Computed values

According to BEEF-vdW on rev-vdW-DF2 geometries, an ordered monolayer of the alcohol C8H18O (R-OH → RO* + ½ H2, R = octyl) on bare Cu(111) (4.55 molecules per nm², 1 per cell) (remark: this kind of calculation missed its lab check; such changes were mostly too negative) has an overlayer-induced change in work function ΔW of -1.47 eV.

At the optB88-vdW on rev-vdW-DF2 geometries level, an ordered monolayer of the aminosilane C16H34F3NSi (O-H* + R-SiMe2(NMe2) → O-SiMe2R* + HNMe2, R = 12,12,12-trifluorododecyl) on α-quartz SiO₂(0001) with a surface concentration of geminal silanols of 9.7 × 10¹⁴ cm⁻² (packing density 2.44 molecules/nm², 2 per supercell) (remark: this kind of calculation missed its lab check; such changes were mostly too negative) shows a work function shift relative to the uncoated surface, from the vacuum potential step in the absence of band bending of 0.02 eV.

At the rev-vdW-DF2 level, an ordered monolayer of the sulfonic acid C12H26O3S (R-SO3H → RSO3* + H*, R = dodecyl, H* on a surface anion) on bare α-Al2O3(0001) (5.11 molecules per nm², 1 per cell) (remark: this kind of calculation missed its lab check; such changes were mostly too negative) shows a work function shift relative to the uncoated surface, from the vacuum potential step in the absence of band bending of -2.04 eV.

At the r²SCAN+rVV10 on rev-vdW-DF2 geometries level, an ordered monolayer of the carboxylic acid C7H6O2 (R-COOH → RCOO* + ½ H2, R = phenyl) on bare (0001)-oriented ruthenium surface (packing density 3.97 molecules/nm², 2 per supercell) (remark: this kind of calculation missed its lab check; such changes were mostly too negative) shows an overlayer-induced change in work function ΔW of -1.66 eV.

At the optB88-vdW on rev-vdW-DF2 geometries level, an ordered monolayer of the carboxylic acid C12H24O2 (R-COOH → RCOO* + H*, R = undecyl, H* on a surface anion) on (-111) face of bare monoclinic HfO₂ (packing density 2.29 molecules/nm², 1 per supercell) (remark: this kind of calculation missed its lab check; such changes were mostly too negative) shows a work function shift relative to the uncoated surface, from the vacuum potential step in the absence of band bending of -1.45 eV.

According to rev-vdW-DF2, an ordered monolayer of the alkyne C14H26 (R-C≡CH → RCC* + ½ H2, R = dodecyl) on bare (110)-oriented molybdenum surface (packing density 3.58 molecules/nm², 1 per supercell) (remark: this kind of calculation missed its lab check; such changes were mostly too negative) has an overlayer-induced change in work function ΔW of -0.85 eV.

According to rev-vdW-DF2, an ordered monolayer of the thiol C4H10S (R-SH → RS* + H*, R = butyl, H* on a surface anion) on bare rutile TiO2(110) (packing density 3.49 molecules/nm², 2 per supercell) (remark: this kind of calculation missed its lab check; sensitive to the slab's thickness; such changes were mostly too negative; protons moved, so the layer isn't quite the equation's product) has a work function shift relative to the uncoated surface, from the vacuum potential step in the absence of band bending of -1.27 eV.

According to rev-vdW-DF2, an ordered monolayer of the thiol C12H26S (R-SH → RS* + ½ H2, R = dodecyl) on bare (110)-oriented tungsten surface (packing density 3.54 molecules/nm², 1 per supercell) (remark: this kind of calculation missed its lab check; such changes were mostly too negative) has an overlayer-induced change in work function ΔW of -1.76 eV.